tetragonal C$_{24}$H$_{20}$N$_4$ [I$\bar{4}$2m] by r2SCAN+rVV10 shifted to the HSE06 gap => ordinary refractive index at 589 nm 1.74, index of refraction for c-polarized light (589 nm) 2.14
tetragonal Ti$_2$TaZnC [P4/mmm] by DFT-r2SCAN => plasma frequency ω$_p$ 3.17 eV, root mean square (RMS) electron velocity on the Fermi surface 2.88 ×10⁵ m/s, ρ$_{0λ}$ product 14.8 ×10⁻¹⁶ Ω m², smallest intraband plasma frequency 3.02 eV, largest principal plasma frequency 3.46 eV, electrical resistivity times electron mean free path (ρ·λ) for transport along the best axis 13.2 ×10⁻¹⁶ Ω m²
tetragonal Sr$_2$Pt$_4$AgGa$_3$ [P$\bar{4}$m2] by DFT-r2SCAN => N(E$_F$) with SOC 0.42 per eV per atom
ThCd3 [P63/mmc] by DFT-r2SCAN => 450 nm reflectance 47 %, 550 nm reflectance 63 %, 633 nm reflectance 65 %, 650 nm reflectance 65 %
tetragonal GdZrSb [I4/mmm] by r2SCAN+rVV10 => real part of the relative permittivity at 633 nm 2.4, optical dielectric constant (imaginary part, 633 nm) 13
monoclinic Ba$_2$NpO$_5$ [C2/c] by DFT-r2SCAN => magnetic moment per atom 0.00 Bohr magnetons per atom
orthorhombic RbBaPO$_4$ [Pnma] by DFT-r2SCAN => average electron effective mass 0.49 m₀
tetragonal Cu$_5$ZnAl$_2$ [I4$_1$/amd] by DFT-r2SCAN => interband imaginary permittivity ε″ at 3 eV 16, interband imaginary permittivity ε″ at 5 eV 6.0
orthorhombic Sr$_2$ZnGa$_5$ [Cmcm] by DFT-r2SCAN => plasma frequency ω$_p$ 3.42 eV, root mean square (RMS) electron velocity on the Fermi surface 5.91 ×10⁵ m/s, ρ$_{0λ}$ product 25.8 ×10⁻¹⁶ Ω m², smallest intraband plasma frequency 2.75 eV, largest principal plasma frequency 3.90 eV, electrical resistivity times electron mean free path (ρ·λ) for transport along the best axis 20.0 ×10⁻¹⁶ Ω m²
orthorhombic Sr$_2$CuF$_6$ [Pba2] by DFT-r2SCAN => m*$_{DOS}$ (electrons) 11 m₀, effective conduction band density of states (300 K) 9.1e+20 cm⁻³, ΔE to next CB (same spin) 0.00 eV, separation between the spin-up and spin-down conduction band minima 3.67 eV, effective hole mass 50 m₀, hole DOS effective mass 11 m₀
orthorhombic Cs$_3$B$_3$O$_4$(OH)$_4$·2H$_2$O [Cmc2$_1$] by DFT-r2SCAN => nearest-neighbour H–O distance 0.97 Å, nearest-neighbour B–O distance 1.36 Å, nearest-neighbour Cs–O distance 2.88 Å
monoclinic La$_3$Ag$_2$Al$_4$ [C2/m] by DFT-r2SCAN => shear modulus 38.0 GPa, Young's modulus 94.8 GPa, ν 0.25, mass density 5.59 g/cm3, bulk modulus under hydrostatic loading 60.4 GPa, elastic anisotropy index Aᵁ 0.43
tetragonal Pd$_{12}$AlSb$_3$ [P4/mmm] by DFT-r2SCAN => Pd 4d orbital occupancy per atom 9.4, Pd 4d-band center vs. E$_F$ (occupied states) -3.15 eV, Al 3p orbital occupancy per atom 1.9, Al 3p-band center vs. E$_F$ (occupied states) -4.18 eV, Sb 5s orbital occupancy per atom 1.6, Sb 5s-band center vs. E$_F$ (occupied states) -10.12 eV
orthorhombic Rb$_2$LiHgBr$_5$ [Cmc2$_1$] by r2SCAN+rVV10 => avg. Bader vol. (Rb) 27.9 Å^3, avg. Bader vol. (Li) 3.9 Å^3, avg. Bader vol. (Hg) 21.9 Å^3, avg. Bader vol. (Br) 40.8 Å^3
hexagonal Y$_{10}$RuZn$_3$ [P6$_3$/mmc] by DFT-r2SCAN => magnetic polarization J 0.035 T, DOS spin polarization at E$_F$ 3 %
monoclinic CaMgAmNbO$_6$ [Pc] by DFT-r2SCAN => average Bader charge of Ca 1.61 e, average Bader charge of Mg 1.76 e, average Bader charge of Am 2.09 e, average Bader charge of Nb 2.83 e, average Bader charge of O -1.38 e